Simulation summary

- C26H16Se2 [P2/c]: r²SCAN+D4 calculated VBM–CBM gap 2.5 eV
- Mg2NiAg [Fm-3m]: r²SCAN-L formation energy per atom -0.1 eV atom⁻¹
- ClBr [P21/c]: r²SCAN+D3(BJ) atomic volume 32 Å^3/atom
- MgCdS2 [Amm2]: r²SCAN+D3(BJ) me* 0.25 mₑ
- ZnTiF6 [Fm-3m]: HSE06 a 7.796 Å, mass per unit volume 3.186 g/cc, avg. NN distance rNN 1.887 Å, minimum first-shell distance around Zn 2.032 Å, maximum first-shell bond length around zinc 2.032 Å
- Rb2NaFeH6 [P-3m1]: r2SCAN net magnetization 0.1 μB/atom
- Zr3Cu4SiGe [P-6]: PBEsol density of states within about 0.2 eV of the Fermi energy 0.372 states/eV per atom
- ScBiS3 [P-1], P-1 ordering, 58% unlike pairs: PET-OMat-S (machine-learned potential) atomic volume 26 Å^3/atom